Formula  Case  Theory  Remark  Electron affinity [eV]
GeSSe  2D sheet  optB88-vdW  doubtful  6.18
SnSSe  sheet, on the lattice of PtSSe  DFT (LDA)  doubtful  5.50
gallium(II) telluride  2D sheet  DFT-PBE  -  3.89
Zr3Se5S  2D sheet, at the lattice parameters of Sn3Se5S  HSE03  -  4.92
AgBiPCl  2D sheet, biaxially strained in plane by -1%  rSCAN  doubtful  3.61
Mo2SeTe3  2D sheet, uniaxial strain of +1% parallel to the shortest primitive vector, no Poisson relaxation  WC  doubtful  4.03
WTe2  sheet  DFT-r2SCAN  -  3.74
Sb2SeTe2  2D sheet  DFT (LDA)  doubtful  4.75
platinum ditelluride  2D sheet  WC  -  4.08
MoW3S8  2D sheet  LAK  -  4.20
WSTe  2D sheet, biaxially strained in plane by -1%  DFT-r2SCAN  doubtful  2.98
AgBiCl4  2D sheet  HSE06@PBE  -  4.23
Al4TeSe2S  2D sheet, biaxially strained in plane by +6%  HSE06@PBE  doubtful  3.89
Ga2SeS  sheet  DFT-PBEsol  doubtful  3.69
Bi2SeTe2  2D sheet  DFT-PBEsol  -  4.59
MnNi2Cl6  2D sheet  SCAN  -  4.74